{"compound": "Mg2Rh2Al", "space_group": "P4/mbm", "system": "neutral Rh-on-Al antisite, 40-atom cell, from the pure elements", "method": "PET-OMAD-S (machine-learned potential)", "ΔE_f [eV]": 2.3}